## ZrAuGa (space group Pnma), (010) surface, 8.0 Å film
r2SCAN+D3(BJ)-ATM results
work function φ: 4.25 eV

## Ba2NiGe (space group R3m)
PET-OMat-S (machine-learned potential) results
C11: 38.02 GPa
C12: 12.11 GPa
C13: -0.17 GPa
C33: -0.20 GPa
C44: -0.04 GPa

## wolframite-type nickel molybdate, Cr_Ni center, 1 in 4
r2SCAN+rVV10 results
remark: not the ground state
total spin moment per cell: 8 μ_B
maximum atom-resolved spin moment: 2.473 μ_B

## LaPbSbO6 (space group P312), (11-20) surface, 5.5 Å film
HLE16 results
valence band maximum below the vacuum level: 8.48 eV

## ZrSn2S5Se (space group Cm)
TASK results
calculated minimum direct energy gap: 1.623 eV

## Nb4AlSiC2 (space group P-6m2)
MACE-MPA-0 (machine-learned potential) results
remark: without LO-TO splitting
highest-frequency Γ mode without LO–TO splitting: 509 cm^-1

## BaCuAlSi2 (space group I-4m2), (100) surface, 8.7 Å film
PET-MAD-S 1.6 (machine-learned potential) results
γ_surf: 0.91 J m⁻²

## Y4CuIn (space group P21/m), (010) surface, 3.5 Å film
DFT-HSE06 results
remark: doubtful: the gap is so narrow that the bands may be crossed or inverted
calculated minimum direct energy gap: 0.064 eV

## Pd (palladium) (space group R-3m), (0001) surface, 13.6 Å film
DFT-r2SCAN results
γ_surf: 1.48 J m⁻²
lab value: Pd (fcc, Fm-3m): mean surface energy = 2.1 J/m²

## SnGe6Si9 (space group Pm), Li_i[0] center, 32-atom cell, from the pure elements
SOGGA results
remark: doubtful: it includes the strain energy of another functional's geometry
energy of formation: -0.14 eV

## LaPt2Ga (space group Pnma)
DFT (LDA) results
density of states within about 0.4 eV of the Fermi energy: 0.519 states/eV per atom

## K2TlInO4 (space group P2/m), Zn substituting for In, 1 in 4
DFT-PBEsol results
total spin moment per cell: 0.995 μ_B
maximum atom-resolved spin moment: 0.146 μ_B